At the RPBE//r²SCAN+rVV10 level, the etch step *RuO3 + *O → RuO4(g) (the Ru is an adatom, and takes O from the terrace) on Ru(0001) with 1.0×10¹⁴ O/cm² on its terrace (1.01 nm² cell) (remark: not checked against measurements) shows a ΔE_rxn (to separated products) of 3.70 eV, a reaction energy with the products still adsorbed of 1.20 eV and an E_des of the gaseous product of 2.50 eV. According to optB88-vdW//rev-vdW-DF2, the elementary step CH₃CH* + * → CH₃* + CH* on Mo(110) (remark: not checked against measurements) has a reaction energy with each species adsorbed separately of -0.79 eV.